DFT results

Compound, Symmetry, Functional, Result
rhombohedral Y₃Mg₈, R-3m, r2SCAN meta-GGA, "optical dielectric constant (real part, 633 nm) -5.5; imaginary part of the dielectric constant at a wavelength of 633 nm 20"
tetragonal IrCuZn₂, I4/mmm, r2SCAN meta-GGA, Zn quadrupolar coupling constant C_Q (absolute value) 6.15 MHz; max. NQR freq. (Zn) 1.85 MHz